Crystal & Symmetry & System & Method & Result \\
\hline
VTiZr₂Si₄ & Pmm2, orthorhombic & - & r²SCAN+rVV10 & near-Fermi-level density of states (DOS, window half-width ≈ 0.2 eV) 0.473 states/eV per atom \\
SiO₂ (silicon dioxide) & Cc, monoclinic & -3.6% uniaxial strain along [010], other dimensions held & r²SCAN & mean nearest-neighbor separation 1.608 Å; shortest Si–X distance (X in the first shell) 1.604 Å; longest Si bond length in the first coordination shell 1.618 Å \\
AuYH4 & Cmmm & at 4.5 GPa & LDA & volume 9.7 A^3/atom \\
ordered LiTa₀.₅Nb₀.₅O₃ & R3, rhombohedral & - & PBE & directional harmonic mean hole mass ⟨1/mh*⟩⁻¹ 1.911 m0 \\